{"compound": "interstitial H in amorphous In-Ge-O with an In/Ge atomic ratio of 5/1", "system": "mean over sites", "method": "HISS", "remark": "a learned potential made the glass; not checked against measurements; some of its traps are shallow in r2SCAN, and may ionise in a larger cell", "transition level below conduction band (+1/-1) [eV]": -0.64, "transition level below conduction band (+1/-1, after any downhill hop at each charge) [eV]": -0.65}
{"compound": "O interstitial in 2:1:3 (In:Ga:Zn) amorphous In-Ga-Zn oxide", "system": "at a site where it rests at charge 0 as a peroxide ion, with O bonded to Zn at 2.01 Å, Ga at 2.13 Å, Zn at 2.39 Å, and O bonded to Zn at 1.98 Å, Zn at 2.09 Å, In at 2.50 Å", "method": "r2SCAN", "remark": "a learned potential made the glass; not checked against measurements, and a related check on crystals missed; the RPA puts such levels lower in energy; one site in one model; includes a lasting rearrangement of the glass", "transition level below conduction band (0/-2) [eV]": 0.26}
{"compound": "O-site F dopant in amorphous InGaZnO (In/Ga/Zn = 2/3/1)", "system": "at an O site originally bonded to Ga at 1.86 Å, Ga at 2.06 Å, In at 2.20 Å, In at 2.23 Å", "method": "r2SCAN", "remark": "a learned potential made the glass; not checked against measurements; one site in one model; one of its charges may have a lower form; in a larger cell the conduction band may take its electrons; includes a lasting rearrangement of the glass", "transition level below conduction band (+1/-1) [eV]": -0.81}
{"compound": "interstitial O in amorphous Ga-Zn oxide (Ga:Zn = 2:1)", "system": "at a site where it rests at charge 0 as a peroxide ion, with O bonded to Ga at 1.89 Å, Ga at 2.00 Å, Zn at 2.45 Å, and O bonded to Zn at 1.97 Å, Ga at 2.07 Å", "method": "HISS", "remark": "a learned potential made the glass; not checked against measurements, and a related check on crystals missed; a single hole may be bound too weakly; one site in one model", "transition level below conduction band (0/-1) [eV]": 1.37}
{"compound": "one Cl atom replacing one O atom in a-InGaZnO4 cooled at a rate of 270 K ps⁻¹", "system": "at an O site originally bonded to Ga at 1.84 Å, Zn at 2.05 Å, In at 2.14 Å, Zn at 2.18 Å", "method": "r2SCAN", "remark": "a learned potential made the glass; not checked against measurements; one site in one model; one of its charges may have a lower form; in a larger cell the conduction band may take its electrons; includes a lasting rearrangement of the glass", "transition level below conduction band (+1/-1) [eV]": -0.94}
{"compound": "scandium atom replacing tungsten in a free-standing 2H-WSe2 monolayer", "method": "rev-vdW-DF2", "remark": "such values missed their lab check", "transition level below conduction band (-1/-2) [eV]": 0.06}
{"compound": "interstitial O in amorphous In-Zn-O with an In/Zn atomic ratio of 5/1", "system": "mean over sites", "method": "r2SCAN", "remark": "a learned potential made the glass; not checked against measurements, and a related check on crystals missed; the RPA puts such levels lower in energy", "transition level below conduction band (0/-2) [eV]": 0.37}
{"compound": "O-site F dopant in amorphous InGaZnO (In/Ga/Zn = 1/3/2)", "system": "at an O site originally bonded to Ga at 1.85 Å, Ga at 1.87 Å, Ga at 1.89 Å", "method": "HISS", "remark": "a learned potential made the glass; not checked against measurements; one site in one model; one of its charges may have a lower form; the ion has left its site, so it's more like an interstitial near a neutral vacancy", "transition level below conduction band (+1/-1) [eV]": 0.06}